At the PBE+D3(BJ) level, InLiO (space group #123) shows a density of electronic states g(E) within roughly 0.2 eV on either side of the Fermi level of 0.138 states/eV per atom.
According to DFT (PBE), ZrN (space group P63/mmc) (-3% biaxial strain in the (0001) plane) has a density of electronic states g(E) within roughly 0.2 eV on either side of the Fermi level of 0.294 states/eV per atom.